{"compound": "the reaction SiBrI* → SiBr* + I* on Si-terminated tetragonal WSi2(112)", "method": "harmonic transition-state theory on RPBE//rev-vdW-DF2", "remark": "the saddle is mainly another motion than the bond's breaking", "200 °C forward rate constant, log10(k/s⁻¹)": 11.5, "300 °C forward rate constant, log10(k/s⁻¹)": 11.6, "400 °C forward rate constant, log10(k/s⁻¹)": 11.7, "300 °C reverse rate constant per site at unit coverages, log10(k/s⁻¹)": 7.8}
{"compound": "surface step SiH3CH3(ads) → SiH2CH3(ads) + H(ads) on CsCl-structured RuSi(110) with mixed Ru/Si termination", "method": "harmonic transition-state theory on RPBE//rev-vdW-DF2", "remark": "it probably has a faster way to split", "200 °C forward rate constant, log10(k/s⁻¹)": 9.5, "300 °C forward rate constant, log10(k/s⁻¹)": 10.2, "400 °C forward rate constant, log10(k/s⁻¹)": 10.7, "300 °C reverse rate constant per site at unit coverages, log10(k/s⁻¹)": 10.1, "log10 γ at 300 °C, γ = reaction probability per gas-surface collision": 0.0}
{"compound": "the reaction Ti(CH3)2Cp2* → Ti(CH3)Cp2* + CH3* on Al-terminated Al3Ti(110)", "method": "harmonic transition-state theory on RPBE//rev-vdW-DF2", "remark": "it probably has a faster way to split; an earlier saddle may be higher; the reactant is unbound in this method, so this means little", "200 °C forward rate constant, log10(k/s⁻¹)": 11.4, "300 °C forward rate constant, log10(k/s⁻¹)": 11.8, "400 °C forward rate constant, log10(k/s⁻¹)": 12.0}
{"compound": "SiI3CH3(ads) → SiI2CH3(ads) + I(ads) on hexagonal MoSi2(10-11) (Si termination)", "method": "harmonic transition-state theory on r2SCAN+rVV10//rev-vdW-DF2", "remark": "the same calculation in rev-vdW-DF2 missed its lab check on barriers; the surface itself rearranges", "200 °C forward rate constant, log10(k/s⁻¹)": 9.0, "300 °C forward rate constant, log10(k/s⁻¹)": 9.6, "400 °C forward rate constant, log10(k/s⁻¹)": 10.0, "300 °C reverse rate constant per site at unit coverages, log10(k/s⁻¹)": -3.5, "log10 γ at 300 °C, γ = reaction probability per gas-surface collision": -2.0}
{"compound": "reaction Si(CH3)(OC(CH3)(CHC(CH3)(O)))* → acac* + SiCH3* on Ir(111)", "system": "acac: acetylacetonate", "method": "harmonic transition-state theory on RPBE//rev-vdW-DF2", "200 °C forward rate constant, log10(k/s⁻¹)": 6.8, "300 °C forward rate constant, log10(k/s⁻¹)": 7.9, "400 °C forward rate constant, log10(k/s⁻¹)": 8.6, "300 °C reverse rate constant per site at unit coverages, log10(k/s⁻¹)": 7.9}
{"compound": "reaction Co(iPr-amd)2* → Co(CH3CH(CH3)NC(CH3)NC(CH3)CH3)(iPr-amd)* + H* on Co/Si-terminated CoSi(100)", "system": "iPr-amd: N,N'-diisopropylacetamidinate", "method": "harmonic transition-state theory on RPBE//rev-vdW-DF2", "remark": "close to its periodic image, so may depend on the cell's size; may be bound too weakly, as this method favours another spin", "200 °C forward rate constant, log10(k/s⁻¹)": 5.4, "300 °C forward rate constant, log10(k/s⁻¹)": 6.7, "400 °C forward rate constant, log10(k/s⁻¹)": 7.6}
{"compound": "elementary step cyclo[C(CH2CH3)(SiCl2)CHCHCHCH]* → C5H4Et* + SiCl2* on the silicon-terminated NiSi2(111) surface", "method": "harmonic transition-state theory on optB88-vdW//rev-vdW-DF2", "remark": "the same calculation in rev-vdW-DF2 missed its lab check on barriers", "200 °C forward rate constant, log10(k/s⁻¹)": -1.3, "300 °C forward rate constant, log10(k/s⁻¹)": 1.3, "400 °C forward rate constant, log10(k/s⁻¹)": 3.1, "300 °C reverse rate constant per site at unit coverages, log10(k/s⁻¹)": -0.6}
{"compound": "reaction Rh(acac)(cod)* → Rh(acac)* + cod* on Rh(111) precovered with 2.5 CH3 per nm²", "system": "1.57 nm² cell, acac: acetylacetonate, cod: 1,5-cyclooctadiene", "method": "harmonic transition-state theory on rev-vdW-DF2", "remark": "this method missed its lab check on clean surfaces' barriers; the layer rearranges into a higher form than its reference, and a lower one may exist; the search may have missed a lower arrangement of the layer; DFT didn't follow the whole path; may be too fast, as any rise to the separated fragments isn't counted", "200 °C forward rate constant, log10(k/s⁻¹)": -2.2, "300 °C forward rate constant, log10(k/s⁻¹)": 0.6, "400 °C forward rate constant, log10(k/s⁻¹)": 2.7}
{"compound": "elementary step PH3* + * → PH2* + H* on Ru(0001)", "method": "harmonic transition-state theory on rev-vdW-DF2", "remark": "this method missed its lab check on barriers; the saddle is mainly another motion than the bond's breaking", "200 °C forward rate constant, log10(k/s⁻¹)": 11.3, "300 °C forward rate constant, log10(k/s⁻¹)": 11.4, "400 °C forward rate constant, log10(k/s⁻¹)": 11.5, "300 °C reverse rate constant per site at unit coverages, log10(k/s⁻¹)": 0.5, "log10 γ at 300 °C, γ = reaction probability per gas-surface collision": 0.0}
{"compound": "surface reaction H2_ads + O_ads → OH_ads + H_ads on Mo(111)", "method": "harmonic transition-state theory on rev-vdW-DF2", "remark": "this method missed its lab check on barriers", "log10 of the forward rate constant in s⁻¹ at 200 °C, per site at unit coverages": 7.8, "log10 of the forward rate constant in s⁻¹ at 300 °C, per site at unit coverages": 8.7, "log10 of the forward rate constant in s⁻¹ at 400 °C, per site at unit coverages": 9.2, "300 °C reverse rate constant per site at unit coverages, log10(k/s⁻¹)": 6.9}
{"compound": "the reaction TiCpCl2* + AlH3Cl* → TiHCpCl2* + AlH2Cl* on Al-terminated γ-TiAl(110)", "method": "harmonic transition-state theory on rev-vdW-DF2", "remark": "this method missed its lab check on barriers; a bond is so stretched that an adsorbate may be little more than its pieces; the barrier may be far too high, as the path may not begin at the reactant's lowest pose; further bonds break past the saddle", "log10 of the forward rate constant in s⁻¹ at 200 °C, per site at unit coverages": 9.0, "log10 of the forward rate constant in s⁻¹ at 300 °C, per site at unit coverages": 9.7, "log10 of the forward rate constant in s⁻¹ at 400 °C, per site at unit coverages": 10.1, "300 °C reverse rate constant per site at unit coverages, log10(k/s⁻¹)": 9.3}
{"compound": "Ta(NH3)F(ads) → Ta(NH2)F(ads) + H(ads) on ε-TaN(10-11) (N termination)", "method": "harmonic transition-state theory on rev-vdW-DF2", "remark": "this method missed its lab check on barriers", "200 °C forward rate constant, log10(k/s⁻¹)": 8.0, "300 °C forward rate constant, log10(k/s⁻¹)": 8.7, "400 °C forward rate constant, log10(k/s⁻¹)": 9.3, "300 °C reverse rate constant per site at unit coverages, log10(k/s⁻¹)": -5.2}
{"compound": "elementary step CH3I* → CH3* + I* on the Si-terminated (210) surface of TiSi (cell with b < c < a)", "method": "harmonic transition-state theory on r2SCAN+rVV10//rev-vdW-DF2", "remark": "the same calculation in rev-vdW-DF2 missed its lab check on barriers", "200 °C forward rate constant, log10(k/s⁻¹)": 3.9, "300 °C forward rate constant, log10(k/s⁻¹)": 5.4, "400 °C forward rate constant, log10(k/s⁻¹)": 6.4, "300 °C reverse rate constant per site at unit coverages, log10(k/s⁻¹)": -2.2, "log10 γ at 300 °C, γ = reaction probability per gas-surface collision": -1.9}
{"compound": "*CH3NH → *CH3 + *NH on β-Mo2N(001) (Mo/N-terminated)", "method": "harmonic transition-state theory on RPBE//rev-vdW-DF2", "200 °C forward rate constant, log10(k/s⁻¹)": -3.2, "300 °C forward rate constant, log10(k/s⁻¹)": -0.4, "400 °C forward rate constant, log10(k/s⁻¹)": 1.7, "300 °C reverse rate constant per site at unit coverages, log10(k/s⁻¹)": -4.4}
{"compound": "splitting of chemisorbed CH3CH2C into adsorbed CH3CHC and a hydrogen adatom on Si-terminated C54-type TiSi2(111)", "method": "harmonic transition-state theory on rev-vdW-DF2", "remark": "this method missed its lab check on barriers", "200 °C forward rate constant, log10(k/s⁻¹)": 7.1, "300 °C forward rate constant, log10(k/s⁻¹)": 8.1, "400 °C forward rate constant, log10(k/s⁻¹)": 8.7, "300 °C reverse rate constant per site at unit coverages, log10(k/s⁻¹)": 8.7}
{"compound": "elementary step SiH2Cl2* → SiH2Cl* + Cl* on the Si-terminated (210) surface of HfSi (cell with b < c < a)", "method": "harmonic transition-state theory on rev-vdW-DF2", "remark": "this method missed its lab check on barriers; it probably has a faster way to split", "200 °C forward rate constant, log10(k/s⁻¹)": 10.7, "300 °C forward rate constant, log10(k/s⁻¹)": 11.0, "400 °C forward rate constant, log10(k/s⁻¹)": 11.2, "300 °C reverse rate constant per site at unit coverages, log10(k/s⁻¹)": 5.9, "log10 γ at 300 °C, γ = reaction probability per gas-surface collision": 0.0}
{"compound": "the reaction Al(N(CH3)2)(Cp)* → Al(Cp)* + N(CH3)2* on Al/Ni-terminated NiAl(110)", "method": "harmonic transition-state theory on r2SCAN+rVV10//rev-vdW-DF2", "remark": "the same calculation in rev-vdW-DF2 missed its lab check on barriers", "200 °C forward rate constant, log10(k/s⁻¹)": 5.3, "300 °C forward rate constant, log10(k/s⁻¹)": 6.6, "400 °C forward rate constant, log10(k/s⁻¹)": 7.6, "300 °C reverse rate constant per site at unit coverages, log10(k/s⁻¹)": 9.2}
{"compound": "decomposition of adsorbed CCCC to adsorbed CCC and adsorbed atomic carbon over the Ni-terminated (100) surface of δ-Ni2Si (lattice constants b < a < c)", "method": "harmonic transition-state theory on r2SCAN+rVV10//rev-vdW-DF2", "remark": "the same calculation in rev-vdW-DF2 missed its lab check on barriers", "200 °C forward rate constant, log10(k/s⁻¹)": -8.1, "300 °C forward rate constant, log10(k/s⁻¹)": -4.4, "400 °C forward rate constant, log10(k/s⁻¹)": -1.9, "300 °C reverse rate constant per site at unit coverages, log10(k/s⁻¹)": 2.8}
{"compound": "SiCl3I(ads) → SiCl2I(ads) + Cl(ads) on Si-terminated TaSi2(10-12)", "method": "harmonic transition-state theory on RPBE//rev-vdW-DF2", "remark": "the reactant is unbound in this method, so this means little", "200 °C forward rate constant, log10(k/s⁻¹)": 5.1, "300 °C forward rate constant, log10(k/s⁻¹)": 6.4, "400 °C forward rate constant, log10(k/s⁻¹)": 7.3}
{"compound": "the reaction BBB* → B2* + B* on Al/Co-terminated CoAl(110)", "method": "harmonic transition-state theory on RPBE//rev-vdW-DF2", "remark": "the saddle has no imaginary mode on a rigid slab", "200 °C forward rate constant, log10(k/s⁻¹)": -0.4, "300 °C forward rate constant, log10(k/s⁻¹)": 1.9, "400 °C forward rate constant, log10(k/s⁻¹)": 3.5}
{"compound": "the reaction cyclo[C(CH2CH3)(SiH3)CHCHCHCH]* → cyclo[C(CH2CH3)(SiH2)CHCHCHCH]* + H* on Si-terminated CoSi2(111)", "method": "harmonic transition-state theory on RPBE//rev-vdW-DF2", "remark": "the reactant is unbound in this method, so this means little", "200 °C forward rate constant, log10(k/s⁻¹)": -0.6, "300 °C forward rate constant, log10(k/s⁻¹)": 1.1, "400 °C forward rate constant, log10(k/s⁻¹)": 2.4}
{"compound": "Sc(C2H5)Br2(ads) → ScBr2(ads) + C2H5(ads) on mixed-terminated (Al/Sc) Al3Sc(111)", "method": "harmonic transition-state theory on r2SCAN+rVV10//rev-vdW-DF2", "remark": "the same calculation in rev-vdW-DF2 missed its lab check on barriers", "200 °C forward rate constant, log10(k/s⁻¹)": 6.7, "300 °C forward rate constant, log10(k/s⁻¹)": 7.8, "400 °C forward rate constant, log10(k/s⁻¹)": 8.5, "300 °C reverse rate constant per site at unit coverages, log10(k/s⁻¹)": 9.1}
{"compound": "reaction NiCl2* + SiH3* → NiCl* + SiH3Cl* on the Ni/Si-terminated NiSi(111) surface", "method": "harmonic transition-state theory on rev-vdW-DF2", "remark": "this method missed its lab check on barriers; a lower minimum lies just before the saddle; further bonds break past the saddle", "log10 of the forward rate constant in s⁻¹ at 200 °C, per site at unit coverages": 7.3, "log10 of the forward rate constant in s⁻¹ at 300 °C, per site at unit coverages": 8.5, "log10 of the forward rate constant in s⁻¹ at 400 °C, per site at unit coverages": 9.1}
{"compound": "the reaction CH2CH* → C2H2* + H* on Cu(111)", "method": "harmonic transition-state theory on r2SCAN+rVV10//rev-vdW-DF2", "remark": "the same calculation in rev-vdW-DF2 missed its lab check on barriers", "200 °C forward rate constant, log10(k/s⁻¹)": 6.4, "300 °C forward rate constant, log10(k/s⁻¹)": 7.5, "400 °C forward rate constant, log10(k/s⁻¹)": 8.2, "300 °C reverse rate constant per site at unit coverages, log10(k/s⁻¹)": 5.6}